Crystal; Space group; Case; Functional; Remark; Result
breaking of the Ti-O bond in a cluster model of TiO₂, Ti(OH)₃-OTi(OH)₃, by aqueous H₂O₂ along a pathway that preserves the latter's O-O bond; -; 3 additional explicit water molecules, 1 M etchant, pathway in which the metal first binds the incoming group; PBE0-D3(BJ)/SMD//B3LYP-D4; "this method missed its lab check; the metal has fewer neighbors than in many solids, so may react far more easily than its film; the metal may hold too few waters; ωB97M-V's barriers on metals are below measured ones; forms with a further bridge, which can be much lower, were left out"; "Gibbs energy barrier at 25 °C (largest rise from the reactants or any minimum reached first) 49.5 kJ/mol; log10 of the Eyring rate per bond in s⁻¹ (25 °C, 1 mol/L of etchant) 4.1"
SiCl2F adsorbed on Si-terminated tetragonal MoSi2(112); -; -; optB88-vdW//rev-vdW-DF2; the same calculation in rev-vdW-DF2 missed its lab check; formation energy (against HF(g), SiH4(g), HCl(g) and H2(g)) -4.03 eV
Ta₂N (ditantalum nitride); P3̄1m; F bound to the Ta vacancy, F neighboring 3 Ta and 3 N, vacancy creation included, reference states: F₂(g) for added F, elemental tantalum for removed Ta; DFT-r2SCAN; not checked against measurements; "solution energy (without zero-point energy) -0.48 eV; solution energy (with zero-point energy) -0.45 eV"
gas-phase DEA reaction Al(SiH₃)Cl₂ + e⁻ → Al(SiH₃)Cl⁻ + Cl; -; -; CCSD(T)//ωB97X-D3(BJ); not checked against measurements; thermochemical threshold energy at 0 K 3.09 eV
Ba₂TiO₄ member of the Ruddlesden-Popper homologous series; -; (001) film at +2% biaxial strain, space group Cmcm; r2SCAN+rVV10; not checked against measurements; "strain energy relative to the stress-free cell 40.2 meV per formula unit; mean in-plane stress (positive if tensile) 2.8 GPa"
bare Mo(110); -; "C atom (in C2H6N; bonded to 3 H and N; one of 2 alike) of the adsorbed product of the step Ti(NMe2)4 → Ti(NMe2)3* + NMe2*, coverage 0.89 per nm²"; RPBE ΔSCF on r2SCAN+rVV10 geometries; "its lab check passed, but had no case like this; the product may have lower forms"; core-level C 1s binding energy (from the Fermi level, calibrated to one measured line) 285.43 eV
ZnInGaO₄ (indium gallium zinc oxide); R3m; Nb_Zn, modeled as ordered, 1 x 10^20 defects per cm^3 of charge +3, ignoring phonon scattering by free carriers, mean over all directions; r2SCAN + T-matrix and Boltzmann transport; "this method missed its lab check on dopants that give free carriers; the defect's scattering is probably a little low; the real, disordered material conducts heat much less well"; "lattice thermal conductivity at 300 K (free paths limited by boundaries to 20 nm) 4.65 W/(m K); lattice thermal conductivity at 300 K (free paths limited by boundaries to 100 nm) 7.38 W/(m K); lattice thermal conductivity at 300 K (free paths limited by boundaries to 1000 nm) 11.8 W/(m K)"
Si(100)-(2×1) slab fully Cl-capped at the dimers, one Cl per dimer atom; -; "etch step (*Si)SiCl3 + *Si-Cl → *Si-*Si + SiCl4(g) (SiCl4 leaving, with a neighbour's Cl; once the site has reacted with 2 Cl2), surface unit cell of 1.18 nm²"; RPBE//r2SCAN+rVV10; "r2SCAN+rVV10 missed its lab check on desorption; includes the strain of a crowded layer"; reaction energy (to the separated products) -2.95 eV
gaseous SiCl3(NH3)⁻; -; singlet, in loosely held pieces, anion of: amminetrichlorosilicon; ωB97X-D3(BJ); -; "shortest Si-Cl distance 2.191 Å; Si-N distance 4.224 Å"
gaseous ZnEt2(AsH3); -; name: (arsine)diethylzinc; ωB97M-V//ωB97X-D3(BJ); -; change in the cation's energy on relaxing from the neutral's geometry -0.75 eV
zinc-blende Ge₀.₅Si₀.₅; F4̄3m; Pd_Si; DD-RSH-CAM; -; zero phonon line (hole capture at charge -1) 0.76 eV
6-cation-layer free-standing (100) slab of C2/m θ-Al₂O₃; -; indices based on a 11.8 × 2.9 × 5.6 Å unit cell, 2×1 supercell, coverage of 1 H₂O per 33 Å² on each side; one-shot HSE06 on r2SCAN+rVV10 orbitals and geometries; "this method missed its lab check; sensitive to the arrangement of H; the k-mesh can miss a band edge"; ionisation energy (from the bulk band edge, mean of both faces) 6.62 eV